Crystal & Symmetry & Case & Theory & Remark & Result \\
\hline
amorphous indium-zinc oxide (1:3 In:Zn) & - & Zn atom (bonded to 5 O at 2.01 to 2.15 Å), pristine, quenched model 1 & r2SCAN meta-GGA & such values missed their lab check; a learned potential made the glass & C_Q(⁶⁷Zn) 10.8 MHz; quadrupole asymmetry parameter η 0.51 \\
reaction cyclo[CH(SiCl)CHCHCHCH]* → cyclo[CH(Si)CHCHCHCH]* + Cl* on Si/Ti-terminated C54-TiSi2(131) (axes a < b < c) & - & - & rev-vdW-DF2 & this method missed its lab check; the barrier may be too low, as DFT didn't follow the whole path & barrier height from the adsorbed reactant to the transition state 0.41 eV \\
CsCl-type nickel monoaluminide & - & Zn$_\text{Ni}$ defect & RPBE & not checked against measurements & relaxation volume 5.2 Å3; dE_f/dε for biaxial strain in the (001) plane, tension positive -34 meV/%; dE_f/dε (uniaxial stress ∥ [100], tensile ε > 0) -10 meV/% \\
Ti(NMe2)4 adsorbed on β-Si3N4(0001) with 6.0 OH and 6.0 NH per nm² & - & coverage 0.67 per nm², reacted: TiC8H25N4 (with H from the surface, on O) & rev-vdW-DF2//r2SCAN+rVV10 & not checked against measurements; the surface is metastable, as it has a lower form; other products may be lower & adsorption energy of the reacted state relative to the gas-phase molecule (negative if exothermic) -1.37 eV \\
amorphous As2Se3 & - & reaction As-Se + H2O → As-OH + H-Se of one molecule with one As-Se bond, at one 2.43 Å bond picked as typical, with the attacked As bonded to 3 Se, and the leaving Se to 2 As at an angle of 98° to the bond & r2SCAN+rVV10 & this method missed its lab check on reaction energies; a learned potential made the glass & reaction energy relative to the gas-phase molecule and the pristine glass (negative = exothermic) 0.71 eV \\
cyclopentadiene on the Mo(321) surface & - & - & detailed balance with unit sticking on RPBE//rev-vdW-DF2 & the same calculation in rev-vdW-DF2 missed its lab check on binding energies & log10 k$_{des}$(200 °C) in s⁻¹ 2.8; log10 k$_{des}$(300 °C) in s⁻¹ 5.4; log10 k$_{des}$(400 °C) in s⁻¹ 7.2 \\
a-HfO$_{2}$ with an OH site density of 6.7 sites/nm² & - & reaction OH* + PhPO3H2 → C6H6O3P* + H2O (with further changes of bonds; PhPO3H2 = phenylphosphonic acid), 1.19 nm² surface unit cell, gas-phase pressure of 10 Pa & transition-state theory on HSE06-D3(BJ)//r2SCAN+rVV10 & r2SCAN+rVV10 missed its lab check on sticking probabilities; one patch of a glass that a learned potential made; with estimated vibrations & Arrhenius activation energy E$_{a}$ with the adsorbed state as initial state, T = 250 °C 0.12 eV; log10 of the first-order rate constant for reaction of the adsorbed species, in s⁻¹, at 250 °C 11.3; log10 of the reaction probability per surface collision at 250 °C 0.0 \\
Pt (platinum) & Fm-3m, cubic & interstitial oxygen at an intrinsic stacking fault on the (111) plane & r2SCAN meta-GGA & - & Bader charge of O at the lowest-energy site in the fault -0.82 e; nearest-neighbour distance of O at the lowest-energy site in the fault 2.041 angstrom; Bader charge of O far from the fault -0.82 e; nearest-neighbor distance of O far from the fault 1.994 angstrom; relaxation volume far from the fault 12.3 Å3 \\
sapphire (alumina) & - & H$_\text{i}$-H$_\text{i}$, charge -1, spin 1/2, about C1 symmetry, nucleus: O with 4 Al at 1.86 to 1.98 Å and 1 H at 2.04 Å, 2.04 Å from the atom with the most spin & DD-PBE0 on HSE06 geometries & this charge is never the stable one & ¹⁷O isotropic hyperfine coupling constant -39.1 MHz; ¹⁷O axial hyperfine parameter b with A∥ = a + 2b -9.13 MHz; ¹⁷O quadrupole coupling constant 2.27 MHz; atomic spin population (Voronoi partitioning) 0.049 electrons \\
orthorhombic HfO$_{2}$(100) film on an amorphous SiO$_{2}$ substrate & - & interstitial O (charge -2; 4.1 Å into the amorphous SiO2 from the interface; nearest its centre are O at 0.0 Å, Si at 1.6 Å and Si at 1.7 Å) in a stack & PBEsol on HSE06 geometries & atoms' shifts narrowly missed their lab check; one small model of the interface; atoms move off their sites & defect-induced O 1s core-level binding-energy shift without final-state effects, for an individual atom 3.7 Å from the defect centre -0.74 eV; defect-induced O 1s core-level binding-energy shift without final-state effects, for an individual atom 3.8 Å from the defect centre -0.55 eV; defect-induced Si 2p core-level binding-energy shift without final-state effects, for an individual atom 3.8 Å from the defect centre -0.68 eV; defect-induced Si 2p core-level binding-energy shift without final-state effects, for an individual atom 4.0 Å from the defect centre -0.40 eV \\
cubic perovskite strontium titanate & - & Mo$_\text{Sr}$ defect & HSE06 hybrid DFT & less sure for a partly filled d or f shell; a charge may not be stable; the host's gap is unsure & trap level E$_{t}$ − E$_{v}$ (4+/3+) 2.01 eV; trap depth E$_{c}$ − E$_{t}$ (4+/3+) 1.32 eV; trap level E$_{t}$ − E$_{v}$ (3+/2+) 2.16 eV; trap depth E$_{c}$ − E$_{t}$ (3+/2+) 1.18 eV \\
hexagonal gallium nitride & - & Mn$_\text{Ga}$ defect, total spin moment of 4 μB in the 0 charge state and 5 μB in the -1 charge state & DD-r2SCAN & - & configuration coordinate displacement ΔQ for the 0/-1 transition 1.21 amu^½ Å; maximum displacement of any atom between the q = 0 and q = -1 geometries 0.16 angstrom \\
a-ZrO$_{2}$ & - & one Ar atom, one amorphous cell, at its Zr5O5 ring bottleneck, nearest atom 1.39 Å from the center in the gas-free matrix, minimum penetrant–matrix distance Ar–O 2.55 Å & r2SCAN+rVV10 & not checked against measurements; a learned potential made the glass; bonds of the glass change; a lower path may be missing & permeation activation energy E$_{P}$ (maximum along the most favorable pathway through the glass, measured from the free gas) 5.48 eV; overall diffusion barrier along the optimal minimum-energy path (MEP) through the glass, referenced to the lowest-energy site 3.64 eV; ZPE correction to the activation energy of permeation 0.03 eV \\
low-density amorphous InGaZnO$_{4}$ (4.75 g/cm³) & - & O atom (bonded to 1 In, 1 Ga and 1 Zn; 3.91 Å from the defect) at an O vacancy holding one H (charge -1; as H on metal; the missing O was bonded to 1 In, 2 Ga and 1 Zn; nearest metals Ga at 1.9 Å, Ga at 2.2 Å, In at 2.3 Å, Ga at 2.9 Å and Zn at 3.0 Å) & HSE06 on r2SCAN geometries & such values missed their lab check; a learned potential made the glass; metals trap two of the electrons, and in HSE06 such forms are almost never as stable as charge +1 & oxygen-17 quadrupolar coupling C_Q 6.48 MHz \\
α-cristobalite SiO$_{2}$(101) slab terminated by 4.9 single Si–OH groups per nm² of surface & - & etch step (*O)3GeF + HCl(g) → (*O)2GeClF + *OH (HCl breaking the Ge-O back bond; Ge in place of the reacting Si atom), in-plane cell area of 1.63 nm² & r2SCAN+rVV10 & not checked against measurements & reactant adsorption energy (negative if bound) -0.30 eV; reaction energy ΔE$_{r}$ (product relative to isolated reactants) -0.01 eV; energy of reaction from isolated reactants to product at the most favorable site sampled -0.42 eV \\
gaseous GeH2(OH) & - & name: dihydrido(hydroxo)germanium & ωB97M-V//ωB97X-D3(BJ) & - & Ge 4p component of the MO emptied upon vertical ionization 57 %; O 2p component of the MO emptied upon vertical ionization 14 %; Ge 4s component of the MO emptied upon vertical ionization 13 %; H 1s component of the MO emptied upon vertical ionization 12 %; share of the vertical-ionization hole orbital not accounted for by the isolated atoms' occupied shells 4 %; hole-orbital RMS radius (vertical ionisation) 1.6 angstrom \\
EtSH adsorbed on TiN(111), with a full layer of NH in the places of the next N & - & adsorbed without dissociation, 1.08/nm² & r2SCAN+rVV10 & an idealized termination & net Bader charge of the adsorbate -0.01 e; adsorption-induced work function change 0.32 eV \\
cubic boron arsenide & F-43m, cubic & H$_\text{i}$ defect, zero net charge, N↑ − N↓ = 1 & r2SCAN meta-GGA & - & d(H–B) to the closest B atom 1.21 angstrom; d(H–As) to the closest As atom 1.74 angstrom; interatomic distance r between H and its 2nd–4th closest As atoms 2.56 angstrom \\
w-AlN:Lu with Lu at 16.7% of cation sites & - & (0001) film, +2% epitaxial strain, one Al$_{40}$Lu$_{8}$N$_{48}$ SQS supercell, single-domain state & DFT (PBEsol) & not checked against measurements & elastic constant C$_{11}$ 291 GPa; elastic constant C$_{12}$ 119 GPa; elastic constant C$_{13}$ 116 GPa; elastic constant C$_{33}$ 223 GPa; elastic constant C$_{44}$ 106 GPa \\
reaction Rh(C2H4)2(Cp)* → Rh(cyclo[CCHCHCHCH])(C2H4)2* + H* on Rh(111) precovered with 5.1 O per nm² & - & A = 1.57 nm² & harmonic transition-state theory on optB88-vdW//rev-vdW-DF2 & the same calculation in rev-vdW-DF2 missed its lab check on clean surfaces' barriers; any barrier to entering the layer is left out; may be too fast, as any rise to the separated fragments isn't counted & common logarithm of the reaction probability per surface collision from the gas phase at 300 °C, layer blocking not included 0.0 \\
w-ZnO(10-10) (wurtzite) following HCl adsorption on the clean surface to θ = 6.0 nm⁻² & - & removal of one surface atom as H2O(g), cell area 1.34 nm² & HSE06//r2SCAN+rVV10 & not checked against measurements; an upper bound & ΔE$_{removal}$ at the most favorable site found, with any ligands drawn from the surface 0.99 eV \\
bare Ru(0001) & - & reaction Ru(dmbd)(CO)3 → Ru(dmbd)(CO)2* + CO* (Ru(dmbd)(CO)3 = tricarbonyl(2,3-dimethylbutadiene)ruthenium) at a full inhibitor layer of butylphosphonic acid (bound by BuPO3H2 → PC4H10O3* + ½ H2; 5.7 per nm²), less one molecule per cell,, 1.57 nm² cell, gas at 10 Pa & transition-state theory on optB88-vdW//r2SCAN+rVV10 & not checked against measurements; from a constrained structure, not a true saddle; the final products' energy is unknown; the reference layer relaxed to a lower form; the top may be a constrained point on the way into the layer; with estimated vibrations & base-10 logarithm of the per-site net rate in s⁻¹ at 150 °C, assuming no competing reactions -31.4; base-10 logarithm of the per-site net rate in s⁻¹ at 250 °C, assuming no competing reactions -25.9; base-10 logarithm of the per-site net rate in s⁻¹ at 350 °C, assuming no competing reactions -22.1 \\
Al$_{7}$BN$_{8}$ & Cm, monoclinic & C$_\text{N}$ defect, ordered alloy, lattice site 2a, coordination shell B ×1, Al ×3 at avg. 1.83 Å & r2SCAN with HSE06 band edges & a further charge may be stable; this method missed its lab check & highest stable charge state 3 e; lowest stable charge state q -1 e \\
Al(111)-supported Cu2 cluster & - & putative global minimum, unreacted with the surface & r2SCAN+rVV10 & this method missed its lab check & average adatom–adatom binding energy per atom of the cluster, isolated-adatom reference (positive = attractive) 0.24 eV; detachment energy of one atom to an isolated adatom 0.48 eV; formation energy per atom relative to the bulk metal 0.82 eV; average binding energy per atom of the supported cluster, free-atom reference (positive = bound) 3.32 eV \\